First-principles data

ordered Sn0.5Ge0.5S2 [P-42c, #112], with the lattice vectors of SnGeSe4 | hybrid DFT (HSE06) | computed smallest direct gap: 2.270 eV
Zr2VRh [P4/mmm, #123] | DFT (r2SCAN) (remark: without LO-TO splitting) | highest zone-center phonon: 244 cm⁻¹
Ag2ScGaSSe3 [P1, #1] | hybrid DFT (HSE06) | computed smallest direct gap: 2.619 eV
LaPdIrGe2 [I-4m2], on the lattice of LaCoIrGe2 | N12 | density of states within about 0.2 eV of the Fermi level: 0.697 states/eV per atom
ZrNb2W3 [P4/mmm, #123], with the lattice vectors of MoNb2W3 | DFT (PBEsol) | lowest optical phonon at the zone centre (negative if imaginary): 70.72 cm⁻¹
LaCu2Hg2 [Fmmm, #69] | PET-OMat-S (machine-learned potential) | highest zone-centre vibration of the computed cell: 220.7 cm⁻¹
Bi3O4I [P4/mmm, #123] | DFT-LDA | formation energy: -1.46 eV per atom
Nb3Ru [Immm, #71] | DFT-LDA | density of states within about 0.2 eV of the Fermi level: 0.636 states/eV per atom | mean Fermi velocity: 5.231 10⁵ m/s
ordered HgSe0.8Te0.2 [R3m, #160], uniaxial strain ∥ [0001]: -2.4% | SevenNet-0 (machine-learned potential) (remark: without LO-TO splitting) | highest zone-center phonon: 160 cm⁻¹
CsRbAg2Se2 [P4mm, #99] | r²SCAN+D3(BJ) | formation energy: -0.78 eV per atom
Tl2CdZnF6 [P4/mmm] | DD-RSH-CAM+SOC | computed smallest direct gap: 6.597 eV
ScAu2Sn [I4/mmm, #139] | rev-vdW-DF2 | formation energy: -0.55 eV per atom
K4Na2PBi [P-6m2, #187] | DFT (PBEsol) | bulk modulus: 16 GPa
Ga5AlN4P2 [P3m1] | DFT (PBEsol) | formation energy: -0.40 eV per atom
Co3Ga2Ge [Cmmm], +3.6% shear strain between [100] and [001] | MACE-MPA-0 (machine-learned potential) | lowest optical phonon at the zone centre (negative if imaginary): 104.1 cm⁻¹
HfZr2Se3Te3 [P3m1, #156] | rVV10 | density of states within about 0.2 eV of the Fermi level: 0.252 states/eV per atom | shear modulus (Hill average): 19.70 GPa | Young's modulus (Hill average): 48.86 GPa | elastic constant C11: 81.75 GPa | elastic constant C12: 18.10 GPa | elastic constant C13: 13.10 GPa
LaMoN3 [Cmcm] | SevenNet-l3i5 (machine-learned potential) | volume: 15.5 Å³ per atom
Cd6MgS7 [R3m, #160] | DFT (PBEsol) | hole mass (harmonic mean over directions): 0.365 m_e | shear modulus (Hill average): 17.66 GPa | Young's modulus (Hill average): 48.30 GPa | elastic constant C11: 90.47 GPa | elastic constant C12: 48.92 GPa
InAl3P3As [Pmm2, #25], (001) in-plane biaxial strain of -0.75% | DFT (r2SCAN) | volume: 22.2 Å³ per atom
RuPSe [P2_1/c, #14], at 12 gigapascals | optPBE-vdW | lowest optical phonon at the zone centre (negative if imaginary): 134.6 cm⁻¹
RbMgAgTe2 [I-4m2] | PET-OMAD-S+D3(BJ) (machine-learned potential) | bulk modulus: 30 GPa
BaCrNiAs2 [I-4m2] | hybrid DFT (HSE06) (remark: doubtful: it includes the strain energy of another functional's geometry) | formation energy: -0.78 eV per atom
GaAl2P2Sb [I-4m2, #119], at 2 gigapascals | SCAN | computed band gap: 1.23 eV
HgTl2PbBr4 [C2/m, #12], (010) in-plane biaxial strain of -2.25% | SCAN0 | computed band gap: 3.37 eV